First-principles data

| formula | system | theory | remark | result |
|---|---|---|---|---|
| SiHCl2(ads) on TaSi2(10-12) with Si termination | - | optB88-vdW//rev-vdW-DF2 | the same calculation in rev-vdW-DF2 missed its lab check; some starts fell apart, so it may be short-lived | formation energy E_f with respect to gaseous HCl, SiH4 and H2 -2.48 eV |
| SiHCl2 on Cu(111) | - | r²SCAN+rVV10//rev-vdW-DF2 | the same calculation in rev-vdW-DF2 missed its lab check | formation energy E_f with respect to gaseous HCl, SiH4 and H2 -2.58 eV |
| MoO(CH3)Cl2 adsorbed on Mo(110) | - | r²SCAN+rVV10//rev-vdW-DF2 | the same calculation in rev-vdW-DF2 missed its lab check; a bond is so stretched that an adsorbate may be little more than its pieces; some starts fell apart, so it may be short-lived | formation energy referenced to solid Mo and gas-phase CH4, HCl, H2O and H2 -4.12 eV |
| incorporated water (one molecule, as H2O or two hydroxyls) in amorphous In-Ga-Zn-O with [In]:[Ga]:[Zn] = 2:1:3 | at a site beside a void where it rests at charge 0 as two hydroxyls, with O bonded to Zn at 2.01 Å, In at 2.18 Å, In at 2.30 Å, and O bonded to Zn at 1.92 Å, In at 2.13 Å, Fermi level at the conduction band minimum, against water vapour | r2SCAN meta-GGA | a learned potential made the glass; not checked against measurements, and a related check on crystals missed; without dispersion; one site in one model | defect formation energy, q = 0 -1.07 eV |
| F on O's site in amorphous InGaZnO4 of low density (4.75 g/cm³) | at an O site originally bonded to Ga at 1.88 Å, In at 2.10 Å, In at 2.22 Å, Zn at 2.47 Å, Fermi level at the conduction band minimum, against ½F2 and ½O2 | r2SCAN meta-GGA | a learned potential made the glass; not checked against measurements; one site in one model; may include the glass's own relaxation | defect formation energy, q = +1 -0.77 eV |
| amorphous indium zinc oxide (In:Zn = 1:2 in atomic ratio) with interstitial oxygen | site mean, EF set to the CBM, μ = ½E(O2) | HSE06 hybrid DFT | a learned potential made the glass; not checked against measurements, and a related check on crystals missed | defect formation energy, q = 0 0.76 eV; defect formation energy, q = -2 -0.55 eV |
| CH2CH2OH on Ru(0001) | - | rev-vdW-DF2 | this method missed its lab check | formation energy E_f with respect to gaseous CH4, H2O and H2 1.19 eV |
| CH2N on W(110) | - | rev-vdW-DF2 | this method missed its lab check | formation energy E_f with respect to gaseous CH4, NH3 and H2 -0.29 eV |
| Cl_i defect in amorphous In-Ga-Zn oxide, cation ratio In:Ga:Zn = 2:1:2 | form at this site for q = -1: chloride ion, bonds: Cl–Zn 2.33 Å and Cl–In 2.78 Å, EC − EF = 0 eV, reference: ½Cl2 | HISS | a learned potential made the glass; not checked against measurements; one site in one model | defect formation energy, q = -1 -1.49 eV |
| CHNH2 adsorbed on Ir(111) already carrying 9.7 F adatoms per square nanometre | in-plane cell area 1.03 nm² | rev-vdW-DF2 | this method missed its lab check on clean surfaces | formation energy E_f with respect to gaseous CH4, NH3 and H2 -0.88 eV; ΔΔE_ads vs. clean surface (positive = weaker binding) -1.08 eV |
| TaI2 adsorbed on the N termination of epsilon-TaN(10-11) | - | r²SCAN+rVV10//rev-vdW-DF2 | the same calculation in rev-vdW-DF2 missed its lab check; some starts fell apart, so it may be short-lived | energy of formation from Ta(s), HI(g) and H2(g) -4.10 eV |
| Ni(CH3N(CH3)CH2C(CH3)O)(dmap) adsorbed on Si-terminated NiSi2(111) | dmap: 1-dimethylamino-2-propoxide | RPBE//rev-vdW-DF2 | the same calculation in rev-vdW-DF2 missed its lab check | formation energy referenced to solid Ni and gas-phase CH4, H2O, NH3 and H2 11.86 eV |
| substitutional N on the O site in amorphous In-Ga-O (In:Ga = 1:2) | O site, originally CN = 4 with r(O–Ga) = 1.89, 2.10 Å and r(O–In) = 2.21, 2.24 Å, EC − EF = 0, w.r.t. ½N2 and ½O2 | DD-PBE0 | a learned potential made the glass; not checked against measurements, and a related check on crystals missed; a single hole may be bound too weakly; one site in one model | defect formation energy, q = 0 4.57 eV |
| SiH2Cl adsorbed on Si-terminated C54-TiSi2(111) precovered with 8.8 Si per nm² | 1.36 nm² cell | rev-vdW-DF2 | this method missed its lab check on clean surfaces | formation energy E_f with respect to gaseous SiH4, HCl and H2 -1.39 eV; ΔΔE_ads vs. clean surface (positive = weaker binding) -0.04 eV |
| CHNH adsorbed on Si-terminated Mo3Si(110) | - | rev-vdW-DF2 | this method missed its lab check | formation energy E_f with respect to gaseous CH4, NH3 and H2 1.25 eV |
| Al(CH3CH(CH2)CH3)(CH2CHCH2) adsorbed at the Al/Rh-terminated (110) face of RhAl | - | r²SCAN+rVV10//rev-vdW-DF2 | the same calculation in rev-vdW-DF2 missed its lab check | energy of formation from Al(s), CH4(g) and H2(g) 3.93 eV |
| EtCp adsorbed on Ni-terminated δ-Ni2Si(100) (axes b < a < c) | - | RPBE//rev-vdW-DF2 | the same calculation in rev-vdW-DF2 missed its lab check | E_form using CH4 gas and H2 gas as references 7.61 eV |
| CH2CC on Rh(211) | - | rev-vdW-DF2 | this method missed its lab check | E_form using CH4 gas and H2 gas as references 2.50 eV |
| O_i defect in amorphous In-Ga-Zn oxide, cation ratio In:Ga:Zn = 5:1:6 | at a site where it rests at charge 0 as a peroxide ion, with O bonded to Ga at 1.88 Å, In at 2.37 Å, and O bonded to Zn at 2.01 Å, Zn at 2.12 Å, In at 2.36 Å, Fermi level at the conduction band minimum, against ½O2 | HSE06 hybrid DFT | a learned potential made the glass; not checked against measurements, and a related check on crystals missed; a single hole may be bound too weakly; one site in one model; includes a lasting rearrangement of the glass | defect formation energy, q = -1 0.35 eV |
| SiHI2(ads) on NbSi2(10-12) with Si termination | - | RPBE//rev-vdW-DF2 | the same calculation in rev-vdW-DF2 missed its lab check; some starts fell apart, so it may be short-lived | formation energy E_f with respect to gaseous HI, SiH4 and H2 -1.50 eV |
| Ir(Me-amd)(CO) adsorbed on Al/Ir-terminated IrAl(110) | Me-amd: N,N'-dimethylacetamidinate | optB88-vdW//rev-vdW-DF2 | the same calculation in rev-vdW-DF2 missed its lab check | formation energy referenced to solid Ir and gas-phase CH4, NH3, H2O and H2 4.46 eV |
| ring-C6 adsorbed on Al/Sc-terminated Al3Sc(111) | ring-C6: a ring of bare carbon atoms | RPBE//rev-vdW-DF2 | the same calculation in rev-vdW-DF2 missed its lab check | E_form using CH4 gas and H2 gas as references 11.33 eV |
| CoCl on the Co/Si-terminated CoSi(100) surface at an initial Si adatom coverage of 15.4 nm⁻² | in-plane cell area 1.17 nm² | r²SCAN+rVV10//rev-vdW-DF2 | the same calculation in rev-vdW-DF2 missed its lab check on clean surfaces; the slab's lower magnetic state isn't used | energy of formation from Co(s), HCl(g) and H2(g) -1.24 eV |
| extra H atom at an interstitial site near the amorphous Al2O3/amorphous InGaZn4O7 interface | depth of 4.4 Å in amorphous InGaZn4O7 from interface 2, 1 O neighbor(s) in charge state +1, 1 In and 1 Zn neighbor(s) in charge state -1, EF = E_VBM of a-InGaZn4O7, referenced to molecular H2 | HISS | one site in one model; not checked against measurements | formation energy (q = +1) -3.52 eV |